First-principles data

[transition-state theory on RPBE with r2SCAN+rVV10's prefactor] a single Ir adatom at an A step (with a square microfacet) of Re(0001) (remark: the same calculation in r2SCAN+rVV10 missed its lab check on barriers): terrace hopping rate per path at 25 °C = 48 s⁻¹, terrace hopping rate per path at 100 °C = 7000 s⁻¹, terrace hopping rate per path at 250 °C = 2e+06 s⁻¹, terrace hopping rate per path at 400 °C = 4.7e+07 s⁻¹
[transition-state theory on PBEsol with r2SCAN+rVV10's prefactor] Pd/Ir(100), single adatom at a close-packed step (remark: the same calculation in r2SCAN+rVV10 missed its lab check on barriers): terrace hopping rate per path at 25 °C = 0.00080 s⁻¹, terrace hopping rate per path at 100 °C = 1.1 s⁻¹, terrace hopping rate per path at 250 °C = 4000 s⁻¹, terrace hopping rate per path at 400 °C = 380000 s⁻¹
[transition-state theory on r2SCAN+rVV10] single Al adatom at an Ag-substituted A-type step of Al(111), with every second edge atom replaced by Ag (remark: this method missed its lab check on barriers; the adatom is metastable, as it's lower once it enters or rearranges the surface; the added element's arrangement is assumed; only a scale, as the barrier is under 3 kT): terrace hopping rate per path at 25 °C = 8.9e+11 s⁻¹, terrace hopping rate per path at 100 °C = 1.1e+12 s⁻¹, terrace hopping rate per path at 250 °C = 1.5e+12 s⁻¹, terrace hopping rate per path at 400 °C = 1.7e+12 s⁻¹
[transition-state theory on r2SCAN+rVV10 with PBEsol's prefactor] one Ag adatom at the triangular-microfaceted B step of the Ti(0001) surface (remark: this method missed its lab check on barriers; the program warned about an electronic state; only a scale, as the barrier is under 3 kT): terrace hopping rate per path at 25 °C = 1e+11 s⁻¹, terrace hopping rate per path at 100 °C = 1.8e+11 s⁻¹, terrace hopping rate per path at 250 °C = 3.2e+11 s⁻¹, terrace hopping rate per path at 400 °C = 4.5e+11 s⁻¹
[transition-state theory on PBEsol with r2SCAN+rVV10's prefactor] Ir monomer at an A step (square microfacet) on Ag(111) (remark: the same calculation in r2SCAN+rVV10 missed its lab check on barriers; the adatom is metastable, as it's lower once it enters or rearranges the surface; only a scale, as the barrier is under 3 kT): terrace hopping rate per path at 400 °C = 1.2e+11 s⁻¹
[transition-state theory on PBEsol] Rh monomer at an A step (square microfacet) on Pd(111) (remark: the same calculation in r2SCAN+rVV10 missed its lab check on barriers; the adatom is metastable, as it's lower once it enters or rearranges the surface): terrace hopping rate per path at 25 °C = 9.4e+10 s⁻¹
[transition-state theory on r2SCAN+rVV10 with RPBE's prefactor] one Co adatom at the triangular-microfaceted B step of the Ni(111) surface (remark: this method missed its lab check on barriers; the adatom is metastable, as it's lower once it enters or rearranges the surface; only a scale, as the barrier is under 3 kT): terrace hopping rate per path at 100 °C = 2.2e+11 s⁻¹, terrace hopping rate per path at 250 °C = 4.5e+11 s⁻¹, terrace hopping rate per path at 400 °C = 6.6e+11 s⁻¹